Calculated properties

r²SCAN+rVV10 predicts that nickel (111) surface, bare before adsorption, with 6.4 × 10¹⁴ Cl atoms/cm² adsorbed (lateral cell area of 0.62 nm²) (remark: from a provisional projection) has a mean ICOHP per Cl–Ni bond for Cl adsorbed in an fcc hollow and coordinated to 3 Ni of -1.53 eV and a bond order (ICOBI) averaged over the bonds from added Cl in a face-centred cubic (fcc) hollow to its 3 Ni neighbours of 0.22.